Calculated properties

Formula	Space group	Case	Functional	⟨d_NN⟩ [angstrom]	Film thickness t from the outermost nuclear positions [angstrom]	Minimum atomic pair distance r_min [angstrom]
GeP3	R-3m	(10-11) surface, 10.3 Å film	PBEsol	2.284	7.811	2.215